r²SCAN molecular dynamics predicts that the recoil ejection of Si from the surface of bare 4H-SiC(11-20) (kick along the outward normal to the Si atom, which has 3 Si-C bonds to the surface and lies 0.23 Å below the highest atom, 1.07 nm² cell at 0 K, one trajectory after a recoil of 14.0 eV) has a height gained by the silicon atom after 54.75 fs of 3.56 Å, a height gained by the silicon atom after 69.74 fs of 4.01 Å and a height gained by the silicon atom after 90.53 fs of 4.53 Å.
r²SCAN molecular dynamics gives the recoil ejection of Si from the surface of bare CoSi2(111), ending in a Si-Co-Si trilayer (kick along the outward normal to the Si atom, which has 3 Si-Si and 3 Si-Co bonds to the surface and is outermost, 1.10 nm² cell at 0 K, one trajectory after a recoil of 6.962 eV) a height gained by the silicon atom after 7.9 fs of 0.54 Å, a height gained by the silicon atom after 16.46 fs of 1.07 Å, a height gained by the silicon atom after 24.56 fs of 1.52 Å, a height gained by the silicon atom after 36.2 fs of 2.05 Å, a height gained by the silicon atom after 50.89 fs of 2.58 Å and a height gained by the silicon atom after 66.29 fs of 3.02 Å.